Calculated properties

When cubic perovskite PbSnO3 (Pm-3m) (+2% uniaxial strain along [001], other dimensions held) is calculated with PBEsol, the energy relative to the unstrained structure is 4.237 meV atom⁻¹ and the σ_uniaxial (tensile > 0) is 5.290 GPa.

When CoHgAsBr (P3m1) is calculated with MS2 (remark: doubtful), the density of states within about 0.2 eV of the Fermi energy is 0.372 states/eV per atom.